DFT results

We ran DFT (r2SCAN) on β-WSi₂(101̄0) surface (terminated by half a layer of Si, with W beneath) and found that its vacuum work function is 4.58 eV. When WSi2 (I4/mmm) is measured, the work function is 4.62 eV.

We ran r2SCAN+rVV10 on FeNi₂Te₃ (P2₁/m) and found that its overall nucleus-to-nucleus thickness of the 2D sheet is 3.92 Å, its basal spacing of the crystal is 6.64 Å and its closest atomic contact between neighboring layers is 3.79 Å.

When the Sn_Mg defect in SnMgCu₂Te₄ (I4̄) (in the growth that favours it most) is calculated with r2SCAN+rVV10 with HSE06 band edges (remark: further charges may be stable), the defect formation energy of the +2 charge state for EF at the valence band edge is 0.07 eV, the defect formation energy of the +1 charge state for EF at the valence band edge is 0.41 eV and the defect formation energy of the 0 charge state for EF at the valence band edge is 1.08 eV.

We ran r2SCAN+U on beta-V₂Mn₂O₇(010) surface (C2/m) (Mn-terminated, with 2 O beneath) and found that its displacement of surface manganese atoms away from the middle of the slab is -0.25 Å.

When MgCu4Sn-type Ni₄MgY(100) surface (terminated by half a layer of Mg, with 2 Ni beneath) is calculated with DFT (r2SCAN), the displacement of surface magnesium atoms away from the middle of the slab is -0.05 Å.

When the N_O defect in BiTeO₄ (C2) (site 4c at 0.1 0.3 0.36) is calculated with r2SCAN with HSE06 band edges, the trap level Et − Ev (1+/0) is 1.06 eV, the trap depth Ec − Et (1+/0) is 2.69 eV, the trap level Et − Ev (0/1−) is 1.30 eV and the trap depth Ec − Et (0/1−) is 2.44 eV.

When Sc₃P(010) surface (Pnma) (Sc-terminated, with ScP beneath) is calculated with DFT (r2SCAN), the vacuum work function is 3.24 eV.

We ran DFT (r2SCAN) on HfGe(111) surface (Fm3̄m) (terminated by half a layer of Ge, with Hf beneath) and found that its mean tensile surface stress (τ11 + τ22)/2 is 0.1 N/m.

When NbTa₂C₃(001) surface (Immm) (terminated by half a layer of NbC, with TaC beneath) is calculated with DFT (r2SCAN), the vacuum work function is 3.61 eV.

When the Brᵢ defect in AuRbBr₄ (P2₁/c) (in equilibrium with the phases into which the crystal would decompose) is calculated with r2SCAN+rVV10 with HSE06 band edges, the defect formation energy of the +1 charge state for EF at the valence band edge is 0.40 eV, the defect formation energy of the 0 charge state for EF at the valence band edge is 1.49 eV and the defect formation energy of the -1 charge state for EF at the valence band edge is 3.26 eV.

When the F_Te defect in ordered CuGaTe₁.₅S₀.₅ (C2) (site 2a at 0 0.73 0) is calculated with r2SCAN+rVV10 with HSE06 band edges, the trap level Et − Ev (1+/1−) is 0.76 eV and the trap depth Ec − Et (1+/1−) is 0.72 eV.

When the (011) surface of ZnScInSe3 (Cmcm) (ending in Zn over 2 Se) is calculated with r2SCAN+rVV10, the calculated surface band gap is 1.34 eV.

We ran DD-RSH-CAM on the S_O defect in ZnBaTe₂O₇ (Ama2) (site 8c at 0.01 0.14 0.69) and found that its trap level Et − Ev (2+/0) is 2.25 eV and its trap depth Ec − Et (2+/0) is 2.94 eV.

When the V_In defect in InP is calculated with hybrid DFT (HSE06) (remark: v_In can rearrange into a lower defect), the total magnetization for charge state q = -2 is 1 Bohr magnetons and the total magnetization for charge state q = -3 is 0 Bohr magnetons.

When a substitutionally disordered alloy of HgTeS (37.1% S) (F4̄3m) is calculated with r2SCAN+rVV10, the volume is 31.0 Å³ per atom.

We ran hybrid DFT (HSE06) on Ba₃As₂O₈(0001) surface (R3̄m) (Ba-terminated, with 3 O beneath, from the bulk band edges) and found that its VBM depth below vacuum is 5.67 eV.